At the r2SCAN+rVV10 level, ZrO$_{2}$ (polar orthorhombic Pca2₁) doped with Sc on 6.25% of the cation sublattice and charge-balanced by vacancies on 1.56% of O sites (ε = +2% (biaxial), (001) film, Zr$_{30}$Sc$_{2}$O$_{63}$ SQS supercell, uniform P reversal along the tetragonal-mediated path) (remark: the tetragonal structure is no minimum here, so the path may pass by others) shows a volume per cation site at the transition state of 34.87 Å^3 and a theoretical band gap (at the transition state) of 4.2 eV. At the hybrid DFT (HSE06) level, wurtzite Al$_{0.75}$Sc$_{0.25}$N with 2.08% Be on the cation sublattice and 2.08% O on the anion sublattice (fully relaxed Al$_{35}$Sc$_{12}$BeN$_{47}$O supercell, one special quasi-random structure) (remark: this method missed its lab check) shows a theoretical band gap (counting any defect levels) of 4.8 eV. According to hybrid DFT (HSE06), a peroxide defect formed by hole self-trapping (charge state +2) in amorphous In-Ga-Zn-O (In:Ga:Zn = 2:1:1) (in a few-Å radius around a VBM O site, initial first shell: 3 Zn at 1.92, 1.98, 2.09 Å and 1 In at 2.13 Å) (remark: a learned potential made the glass; not checked against measurements, and a related check on crystals missed; one site in one model) has a transition level (2+/0) below E$_{c}$ of 1.52 eV and a transition level (2+/0) above E$_{v}$ of 0.95 eV. According to r2SCAN+rVV10, wurtzite-type Al$_{0.75}$Sc$_{0.25}$N containing Zr at 6.25% of cation sites and charge-balancing cation vacancies at 2.08% of cation sites ((0001) thin film under -3% biaxial strain, one quasirandom Al$_{32}$Sc$_{12}$Zr$_{3}$N$_{48}$ supercell, monodomain state) has an e33^clamped-ion of -0.62 C/m2, an internal-strain part of the piezoelectric stress constant e33 of 2.48 C/m2 and an elastic stiffness coefficient C33, clamped-ion contribution of 420 GPa. According to DFT (LDA), the perovskite compound LaLuO$_{3}$ (coherently strained (001) film, biaxial ε$_{∥}$ = +3%, P21/m symmetry) (remark: not checked against measurements; 4f levels left out) has a theoretical band gap of 4.4 eV. According to r2SCAN+rVV10//rev-vdW-DF2, NH$_{2}$NH(ads) → NH$_{2}$(ads) + NH(ads) on Ru(0001) (remark: not checked against measurements) has a ΔE of reaction with adsorbates at infinite separation of -1.72 eV. According to ωB97M-V//ωB97X-D3(BJ), gaseous Rh(thd)(CO)⁻ (anion of: carbonyl(2,2,6,6-tetramethyl-3,5-heptanedionato)rhodium) has a spin multiplicity of the ground state of 2. Experiment gives Pd2Si (P-62m) a work function of 5.1 eV (approximate mid-value of reported values). At the r2SCAN+rVV10//rev-vdW-DF2 level, Pd$_{2}$Si(10$\bar{1}$1) (P$\bar{6}$2m, No. 189) (outer planes as cut: Si/PdSi/Si/Pd at depths of 0.0/0.5/1.0/1.2 Å) (remark: not checked against measurements) shows an electron work function of 4.9 eV. According to CCSD(T)//ωB97X-D3(BJ), the gas-phase electron-impact dissociative ionization SbHBr$_{2}$ + e⁻ → Br⁺ + SbHBr + 2e⁻ (remark: not checked against measurements) has a thermochemical threshold at 0 K of 14.35 eV. At the rev-vdW-DF2//r2SCAN+rVV10 level, the reaction C5HF6O2* + H2 → Hhfac + H* at a full inhibitor layer of hexafluoroacetylacetone (enol) (bound by Hhfac → C5HO2F6* + ½ H2; 2.0 per nm²) on pristine W(110) (1.48 nm² of surface per supercell) (remark: r2SCAN+rVV10 missed its lab check on layers' densities and losses; the adsorbed molecule has a nearly broken bond) shows a reaction barrier from the adsorbed state of 1.27 eV. At the transition-state theory with Eckart tunneling on ωB97M-V//ωB97X-D3(BJ) level, the vapor-phase conversion of ZrCl$_{4}$ and SiH$_{2}$Cl$_{2}$ into ZrHCl$_{3}$ and SiHCl$_{3}$ by exchange of ligands (remark: not checked against measurements; a lower saddle may exist) shows a log10 of the high-pressure-limit rate constant (cm³ molecule⁻¹ s⁻¹) at 100 °C of -28.8, a log10 of the high-pressure-limit rate constant (cm³ molecule⁻¹ s⁻¹) at 200 °C of -25.9, a log10 of the high-pressure-limit rate constant (cm³ molecule⁻¹ s⁻¹) at 300 °C of -23.9 and a log10 of the high-pressure-limit rate constant (cm³ molecule⁻¹ s⁻¹) at 400 °C of -22.5. At the HSE06 on r2SCAN geometries level, an O atom (bonded to 2 In and 2 Zn at 1.97 to 2.41 Å) in a-InGaZnO$_{4}$ at a low density of 5.53 g/cm³ (defect-free quenched configuration #7) (remark: such values missed their lab check; a learned potential made the glass) shows a ¹⁷O quadrupolar coupling constant C_Q of -1.59 MHz. According to LAK on r2SCAN geometries, a Ga atom (bonded to 5 O; 2.78 Å from the defect) at interstitial H (charge +1; as a hydroxyl; nearest metals Ga at 2.4 Å, Ga at 2.4 Å, Ga at 2.7 Å, Ga at 2.8 Å and Ga at 3.0 Å) in amorphous In-Ga oxide (In:Ga = 1:2) (remark: such values missed their lab check; a learned potential made the glass; includes a lasting rearrangement of the glass) has a quadrupole interaction constant C_Q of the ⁷¹Ga nucleus of 22.2 MHz. According to ωB97M-V//r2SCAN+rVV10, the reaction Zn* + 2 F* + 2 Si(CH3)3(OCH3)(g) → Zn vacancy + Zn(OCH3)2(g) + 2 SiF(CH3)3(g) at a top Zn atom (originally bonded to 5 F) on ZnF$_{2}$ (110) (periodic surface cell, 1.65 nm² in area) (remark: r2SCAN+rVV10 missed its lab check on which materials etch) has a total reaction energy per atom removed of 3.64 eV. According to r2SCAN+rVV10, the short-circuited Zr/wz-Al$_{0.75}$Sc$_{0.25}$N/Zr heterostructure with all layers (0001)-oriented (8 cation planes across the film, ordered cation sublattice with zigzag chains of the minority species, film's in-plane lattice imposed on hcp Zr, no domain walls) (remark: not checked against measurements) has a principal strain ε$_{min}$ of the electrode constrained to the film lattice (negative if compressive) of -0.9 % and a max. principal electrode strain for lattice matching to the film (tensile > 0) of -0.2 %. At the r2SCAN on HSE06 geometries level, N$_{O}$ in tetragonal GeO$_{2}$ (0 charge state, S = 1/2, near-C2v symmetry) shows a total germanium spin population of -0.03 electrons, a total nitrogen spin population of 0.88 electrons and a total oxygen spin population of 0.15 electrons. According to DFT (r2SCAN), an O atom (bonded to 2 In and 1 Ga; 2.62 Å from the defect) at an O vacancy (charge +2; the missing O was bonded to 1 In and 2 Ga; nearest metals Ga at 2.0 Å, In at 2.1 Å, Ga at 2.3 Å, Zn at 2.7 Å and In at 3.4 Å) in amorphous InGaZnO_x (In/Ga/Zn molar ratio 3/1/1) (remark: not checked against measurements; a learned potential made the glass; without the cell's charged background, about 0.2 eV higher per unit of positive charge; with the core hole its sign may differ) has an initial-state O 1s core-level shift (CLS) from the mean O binding energy in the defect-free film of -0.09 eV and a defect-induced initial-state shift in the O 1s binding energy of the same atom of 0.32 eV. According to hybrid DFT (HSE06), a nearest-neighbor O$_{C}$–C$_{Si}$ pair in 4H-SiC (charge-state-specific ground-state geometry) (remark: not checked against measurements) has a relaxation volume of the defect with charge +1, electron chemical potential at the VBM of -8.0 Å^3, a charge-state +1 relaxation volume, Fermi level pinned to the conduction band edge of -7.7 Å^3, a slope of defect formation energy vs. (001) biaxial tensile strain, charge state +1, Fermi level at VBM of 96 meV/%, a rate of change of the formation energy with uniaxial-stress tensile strain along [100], q = +1, Fermi energy at the valence band edge, lowest value over orientations of -24 meV/% and an upper limit over orientations of the formation energy vs. tensile strain slope, uniaxial stress along [100], charge +1, Fermi energy at the valence band edge of 162 meV/%. At the RPBE//rev-vdW-DF2 level, the reaction Ir(CH2CHCH2)3* + O* → Ir(CH2CHCH2)2(CH2CHCH)* + OH* on Ir(111) (remark: this method puts whole depositions too far uphill) shows a ΔE of reaction with adsorbates at infinite separation of -1.31 eV. At the transition-state theory on rev-vdW-DF2//r2SCAN+rVV10 level, the reaction [C5H9O2]* + HfCl4 → Cl* + [C5H9O2]HfCl3 at a full inhibitor layer of pivalic acid (bound by tBuCOOH + NH2* → C5H9O2* + NH3; 3.4 per nm²), less one molecule per cell, on a-Si$_{3}$N$_{4}$ surface bearing 4.3 NH$_{2}$ groups and 4.3 NH groups per nm² (1.16 nm² slab cell, gas phase at 10 Pa) (remark: not checked against measurements; an unconfirmed saddle; its edge-sharing tetrahedra may be unusually reactive; one patch of a glass that a learned potential made; the slab has a lower form; with estimated vibrations) shows a log10 of the net rate per site in s⁻¹ at 150 °C, ignoring competing reactions of -10.8, a log10 of the net rate per site in s⁻¹ at 250 °C, ignoring competing reactions of -9.1 and a log10 of the net rate per site in s⁻¹ at 350 °C, ignoring competing reactions of -7.9. According to LAK on r2SCAN geometries, an O atom (bonded to 4 In; 3.28 Å from the defect) at interstitial H (charge -1; as a hydroxyl; nearest metals In at 2.7 Å, In at 2.7 Å, In at 2.9 Å, In at 3.1 Å and Zn at 3.1 Å) in non-crystalline In-Zn oxide of metal composition In:Zn = 1:1 (remark: such values missed their lab check; a learned potential made the glass; it may ionize in a larger cell; metals trap two of the electrons, and in HSE06 such forms are almost never as stable as charge +1; includes a lasting rearrangement of the glass) has a ¹⁷O quadrupolar coupling constant C_Q of -1.14 MHz. At the rev-vdW-DF2 level, interstitial Mo inside the layer in free-standing monolayer MoS2 (2H) under 2% biaxial tension (remark: not checked against measurements) shows a formation energy of the neutral defect relative to bulk bcc Mo of 3.58 eV, a ΔE$_{f}$, neutral charge state, Mo-rich conditions of 3.58 eV and a ΔE$_{f}$, neutral charge state, S-rich conditions of 6.22 eV. According to LAK ΔSCF on r2SCAN geometries, a Ga atom (neighbours O at 1.84, 1.93, 2.10, 2.15 and 2.26 Å; H at 1.68 Å; nearest metal Ga at 2.93 Å; 1.68 Å from the defect) at interstitial H (charge -1; as H on metal; nearest metals Ga at 1.7 Å, Ga at 2.0 Å, Ga at 2.2 Å, Ga at 2.7 Å and Ga at 2.9 Å) in non-crystalline Ga-Zn oxide of metal composition Ga:Zn = 5:1 (remark: not checked against measurements; a learned potential made the glass; usually not the lowest form at this charge; without the cell's charged background, about 0.2 eV higher per unit of positive charge) has a Ga 2p BE shift vs. mean Ga BE of the defect-free film of -0.34 eV. According to ωB97X-D3(BJ), gaseous InHFCl (name: chlorofluorohydridoindium) has a ZPE correction of 0.245 eV. According to DFT (LDA), polar orthorhombic (Pca21) ZrO2 with Ba on 3.12% of the cation sites and compensating vacancies on 1.56% of the O sites ((111) film at +2% biaxial strain, one quasi-random Zr31BaO63 cell, uniform polarization reversal with oxygen crossing the cation planes, through Pbcm) (remark: the same calculation in r2SCAN+rVV10 missed its lab check; real films switch at far lower fields) has an intrinsic coercive field from max. dE/dP along the path, forward switching of 16.7 MV/cm and an E$_{c}$,int from the path's maximum slope, backward direction of 14.9 MV/cm. At the HSE06//r2SCAN+rVV10 level, initially bare Si(111), with adatoms and rest atoms (2×2), after adsorbing 15.6 H per nm² (1.53 nm² cell) (remark: a rebuilt layer, which a real surface needn't reach; r2SCAN+rVV10 missed its lab check on level shifts) shows a surface-modification-induced change in vacuum level relative to the electrostatic potential at the slab center of -0.11 eV. At the scalar-relativistic ωB97M-V level, the chromium–strontium neutral-atom pair in isolation (lowest state found, referenced to the free atoms) (remark: not checked against measurements) shows an energy relative to the separated atoms at R = 2 Å of 3.102 eV, an energy relative to the separated atoms at R = 2.2 Å of 1.738 eV, an energy relative to the separated atoms at R = 2.4 Å of 0.754 eV, an energy relative to the separated atoms at R = 2.6 Å of 0.147 eV and an energy relative to the separated atoms at R = 2.8 Å of -0.198 eV. At the DFT (PBEsol) level, rutile-structured TiO$_{2}$ with 2 strontium substituted for titanium and 2 missing oxygen atoms per 8 formula units (most stable of the configurations tested, unstressed, P1 space group) (remark: not checked against measurements; the rutile cell is probably only metastable; the rutile cell is partly reconstructed; functionals give different forms of the rutile cell) shows a lowest Γ-point optical phonon frequency (22-atom cell, no LO-TO splitting) of 73 cm⁻¹ and a frequency of the highest zone-center optical mode (22 atoms per cell, no LO/TO splitting) of 845 cm⁻¹. At the PBE0-D3(BJ) level, the gas-phase reaction ZnHPh → ZnH + Ph (remark: not checked against measurements) shows a DH_298 (bond dissociation enthalpy) of 330.2 kJ/mol and a ΔS(298 K, 1 bar) for the reaction of 155 J/(mol K). At the DFT (r2SCAN) level, the 180° domain wall on (10-10) in wurtzite MgS (the zigzag inversion boundary IDB*, at +3% biaxial strain across the polar axis) (remark: not checked against measurements) shows a DW energy of 62.1 mJ/m², an activation energy per unit area for moving the entire domain wall one step of 124.1 mJ/m² and a polarisation change across the domain wall of 95.0 μC/cm². According to harmonic transition-state theory on rev-vdW-DF2, the reaction star-C4* → CCC* + C* on Ni/Si-terminated NiSi(111) (star-C4: three bare carbon atoms around a fourth) (remark: this method missed its lab check on barriers; the surface itself rearranges) has a log10 of the forward rate constant in s⁻¹ at 200 °C of -0.2, a log10 of the forward rate constant in s⁻¹ at 300 °C of 2.2, a log10 of the forward rate constant in s⁻¹ at 400 °C of 3.9 and a log10 of the reverse rate coefficient in s⁻¹ per surface site at 300 °C, for unit coverages of the reacting species of -5.4. At the harmonic transition-state theory on r2SCAN+rVV10//rev-vdW-DF2 level, dissociation of adsorbed NH$_{3}$ into adsorbed NH$_{2}$ and an adsorbed H atom on Si-terminated PtSi(011) (axes b < a < c) (remark: the same calculation in rev-vdW-DF2 missed its lab check on barriers) shows a log10 of the forward rate constant in s⁻¹ at 200 °C of 4.6, a log10 of the forward rate constant in s⁻¹ at 300 °C of 6.0, a log10 of the forward rate constant in s⁻¹ at 400 °C of 6.9, a log10 of the reverse rate coefficient in s⁻¹ per surface site at 300 °C, for unit coverages of the reacting species of -2.2 and a log10 of the reactive sticking coefficient at 300 °C of 0.0.